Calculated properties

InP:Ga (F-43m, N_Ga = 6.1×10²⁰ cm⁻³, 3.12% of In sites), periodically arranged neutral impurities, cell dimensions from r2SCAN+rVV10 for the undoped crystal, no spin-orbit interaction by LAK on r2SCAN geometries (remark: not checked against measurements) → impurity potential seen by electrons 0.90 eV from EC at a crystal momentum transfer of 0.93 Å⁻¹ (rms matrix element × V_cell) 73 eV Å³
heavily Sb-doped diamond (Fd-3m, doping concentration 1.4 × 10²¹ cm⁻³, 0.781% of C lattice sites), periodic neutral impurities, r2SCAN lattice of the undoped host, spin-orbit coupling neglected by HSE06 on r2SCAN geometries (remark: not checked against measurements) → impurity potential seen by electrons 0.00 eV from EC at a crystal momentum transfer of 0.88 Å⁻¹ (rms matrix element × V_cell) 71 eV Å³
GaN (space group P63mc) doped with 1.2×10²¹ cm⁻³ As (2.78% of the N sublattice), periodic neutral impurities, r2SCAN lattice of the undoped host, spin-orbit coupling neglected by LAK on r2SCAN geometries (remark: not checked against measurements) → impurity potential seen by electrons 1.21 eV from EC at a crystal momentum transfer of 0.61 Å⁻¹ (rms matrix element × V_cell) 29 eV Å³
anatase TiO2 (I41/amd) with Ta/(Ta+Ti) = 3.12% (9.1×10²⁰ cm⁻³), periodic neutral impurities, r2SCAN lattice of the undoped host, spin-orbit coupling neglected by r²SCAN (remark: not checked against measurements) → impurity potential seen by electrons 0.12 eV from EC at a crystal momentum transfer of 0.66 Å⁻¹ (rms matrix element × V_cell) 4 eV Å³
AlAs:Te (F-43m, N_Te = 3.4×10²⁰ cm⁻³, 1.56% of As sites), periodic neutral impurities, r2SCAN lattice of the undoped host, spin-orbit coupling neglected by HSE06 on r2SCAN geometries (remark: not checked against measurements) → impurity potential seen by electrons 0.00 eV from EC at a crystal momentum transfer of 1.11 Å⁻¹ (rms matrix element × V_cell) 95 eV Å³
Zn2SnO4 (P4122) with Al at 3.12% of the Zn positions and a dopant density of 7.7×10^20 cm^-3, ordered array of neutral impurities, 6 nearest-neighbor O, pure host's r2SCAN lattice, spin-orbit coupling neglected by r²SCAN (remark: not checked against measurements) → impurity potential seen by electrons 1.11 eV from EC at a crystal momentum transfer of 0.63 Å⁻¹ (rms matrix element × V_cell) 22 eV Å³
Si3Ge (P-4m2) with a substitutional Bi concentration of 3.8×10²⁰/cm³ (1.04% of Si lattice sites), ordered alloy host, neutral dopants in a periodic supercell, site with 2 Si and 2 Ge neighbors, lattice fixed at undoped r2SCAN values, C2v site, without spin-orbit coupling by r²SCAN (remark: not checked against measurements; another form is close in energy, and other methods may prefer it) → impurity potential seen by electrons 0.21 eV from EC at a crystal momentum transfer of 0.57 Å⁻¹ (rms matrix element × V_cell) 46 eV Å³
MgZnO2 (Pmc21) with Ga replacing 6.25% of the Zn atoms, i.e. 1.3×10²¹ Ga atoms per cm³, non-SOC calculation, ordered alloy host at its undoped r2SCAN lattice constants, periodic neutral impurity array by LAK on r2SCAN geometries (remark: not checked against measurements) → impurity potential seen by electrons 1.26 eV from EC at a crystal momentum transfer of 0.74 Å⁻¹ (rms matrix element × V_cell) 49 eV Å³
Si3Ge (P-4m2) with a substitutional Bi concentration of 3.8×10²⁰/cm³ (3.12% of Ge lattice sites), non-SOC calculation, ordered alloy host at its undoped r2SCAN lattice constants, periodic neutral impurity array by TASK on r2SCAN geometries (remark: not checked against measurements) → impurity potential seen by electrons 0.21 eV from EC at a crystal momentum transfer of 0.57 Å⁻¹ (rms matrix element × V_cell) 83 eV Å³
crystalline GaSb (F-43m) containing 6.25 Ge_Ga impurities per hundred Ga sites (1.1×10²¹ cm⁻³), periodically arranged neutral impurities, cell dimensions from r2SCAN+rVV10 for the undoped crystal, no spin-orbit interaction by LAK on r2SCAN geometries (remark: not checked against measurements) → impurity potential seen by electrons 0.17 eV from EC at a crystal momentum transfer of 1.03 Å⁻¹ (rms matrix element × V_cell) 97 eV Å³
MgZnO2 (Pmc21) with Al replacing 6.25% of the Mg atoms, i.e. 1.3×10²¹ Al atoms per cm³, non-SOC calculation, ordered alloy host at its undoped r2SCAN lattice constants, periodic neutral impurity array by r²SCAN (remark: not checked against measurements) → impurity potential seen by electrons 1.26 eV from EC at a crystal momentum transfer of 0.74 Å⁻¹ (rms matrix element × V_cell) 27 eV Å³
GaAlAs2 (P-4m2) with a substitutional Se concentration of 3.4×10²⁰/cm³ (1.56% of As lattice sites), non-SOC calculation, ordered alloy host at its undoped r2SCAN lattice constants, periodic neutral impurity array by r²SCAN (remark: not checked against measurements) → impurity potential seen by electrons 0.00 eV from EC at a crystal momentum transfer of 1.11 Å⁻¹ (rms matrix element × V_cell) 85 eV Å³
GaSb:Sn (F-43m, N_Sn = 2.7×10²⁰ cm⁻³, 1.56% of Ga sites), periodically arranged neutral impurities, cell dimensions from r2SCAN+rVV10 for the undoped crystal, no spin-orbit interaction by LAK on r2SCAN geometries (remark: not checked against measurements) → impurity potential seen by electrons 0.18 eV from EC at a crystal momentum transfer of 0.89 Å⁻¹ (rms matrix element × V_cell) 58 eV Å³
InAs:Al (F-43m, N_Al = 5.6×10²⁰ cm⁻³, 3.12% of In sites), periodically arranged neutral impurities, cell dimensions from r2SCAN+rVV10 for the undoped crystal, no spin-orbit interaction by HSE06 on r2SCAN geometries (remark: not checked against measurements) → impurity potential seen by electrons 1.27 eV from EC at a crystal momentum transfer of 0.90 Å⁻¹ (rms matrix element × V_cell) 39 eV Å³
crystalline GaSb (F-43m) containing 6.25 S_Sb impurities per hundred Sb sites (1.1×10²¹ cm⁻³), periodically arranged neutral impurities, cell dimensions from r2SCAN+rVV10 for the undoped crystal, no spin-orbit interaction by TASK on r2SCAN geometries (remark: not checked against measurements) → impurity potential seen by electrons 0.17 eV from EC at a crystal momentum transfer of 1.03 Å⁻¹ (rms matrix element × V_cell) 96 eV Å³
SiGe:O (F-43m, N_O = 7.3×10²⁰ cm⁻³, 3.12% of Ge sites), ordered alloy, periodic array of neutral dopants, at the undoped r2SCAN lattice, site symmetry mm2, no spin-orbit coupling by r²SCAN (remark: not checked against measurements) → impurity potential seen by electrons 0.04 eV from EC at a crystal momentum transfer of 0.57 Å⁻¹ (rms matrix element × V_cell) 16 eV Å³
Cl-doped wurtzite CdSe (P6₃mc) with Cl on 2.78% of the Se sites (4.9×10²⁰ cm⁻³), periodically arranged neutral impurities, cell dimensions from r2SCAN+rVV10 for the undoped crystal, no spin-orbit interaction by TASK on r2SCAN geometries (remark: not checked against measurements) → impurity potential seen by electrons 0.98 eV from EC at a crystal momentum transfer of 0.45 Å⁻¹ (rms matrix element × V_cell) 59 eV Å³
heavily doped β-Ga2O3 (C2/m) in which V occupies 1.67% of the Ga positions (N_V = 6.3×10²⁰ cm⁻³), ordered array of neutral impurities, 6 nearest-neighbor O, pure host's r2SCAN lattice, spin-orbit coupling neglected by r²SCAN (remark: not checked against measurements) → impurity potential seen by electrons 0.92 eV from EC at a crystal momentum transfer of 0.56 Å⁻¹ (rms matrix element × V_cell) 38 eV Å³
α-Ga2O3 (R-3c) with Sn on 1.56% of the Ga sites (6.5×10²⁰ cm⁻³), periodic array of neutral dopants, at the undoped r2SCAN lattice, no spin-orbit coupling by LAK on r2SCAN geometries (remark: not checked against measurements) → impurity potential seen by electrons 1.04 eV from EC at a crystal momentum transfer of 0.59 Å⁻¹ (rms matrix element × V_cell) 99 eV Å³
GaSb:Sn (F-43m, N_Sn = 5.5×10²⁰ cm⁻³, 3.12% of Ga sites), periodically arranged neutral impurities, cell dimensions from r2SCAN+rVV10 for the undoped crystal, no spin-orbit interaction by r²SCAN (remark: not checked against measurements) → impurity potential seen by electrons 0.14 eV from EC at a crystal momentum transfer of 0.89 Å⁻¹ (rms matrix element × V_cell) 30 eV Å³
Si:Mn (Fd-3m, [Mn] = 3.9×10²⁰ cm⁻³, 0.781% of Si sites), periodic neutral impurities, r2SCAN lattice of the undoped host, spin-orbit coupling neglected by LAK on r2SCAN geometries (remark: not checked against measurements) → impurity potential seen by electrons 0.04 eV from EC at a crystal momentum transfer of 0.58 Å⁻¹ (rms matrix element × V_cell) 22 eV Å³
manganese-doped In2O3 (Ia-3) containing 9.5×10²⁰ cm⁻³ of substitutional Mn_In (3.12% of that sublattice), r2SCAN cell dimensions of the dopant-free crystal, periodic neutral dopants on 6-coordinate sites with O ligands, local point group 2, spin-orbit effects excluded by LAK on r2SCAN geometries (remark: not checked against measurements; another form is close in energy, and other methods may prefer it) → impurity potential seen by electrons 1.21 eV from EC at a crystal momentum transfer of 0.62 Å⁻¹ (rms matrix element × V_cell) 43 eV Å³
O-substituted 4H-SiC (P63mc, 6.25% of Si atoms replaced, dopant density 3.0×10²¹ cm⁻³), dopants: neutral and periodic, site: quasi-cubic, neighbors: 4 C, lattice: undoped r2SCAN, site symmetry: m, SOC: off by HSE06 on r2SCAN geometries (remark: not checked against measurements; the structure may be peculiar to so small a cell; another form is close in energy, and other methods may prefer it) → impurity potential seen by electrons 0.00 eV from EC at a crystal momentum transfer of 1.18 Å⁻¹ (rms matrix element × V_cell) 35 eV Å³
tellurium-doped In2O3 (Ia-3) containing 9.5×10²⁰ cm⁻³ of substitutional Te_In (3.12% of that sublattice), r2SCAN cell dimensions of the dopant-free crystal, periodic neutral dopants on 6-coordinate sites with O ligands, local point group 3, spin-orbit effects excluded by TASK on r2SCAN geometries (remark: not checked against measurements; another form is close in energy, and other methods may prefer it) → impurity potential seen by electrons 1.21 eV from EC at a crystal momentum transfer of 0.62 Å⁻¹ (rms matrix element × V_cell) 150 eV Å³